crystal & symmetry & method & volume [Å³ per atom] \\
\hline
Ga$_{2}$Al$_{4}$O$_{9}$ & C2/m, no. 12 & HSE06 hybrid DFT & 9.7 \\
rhodium orthophosphate & C2/m, no. 12 & r2SCAN meta-GGA & 10.8 \\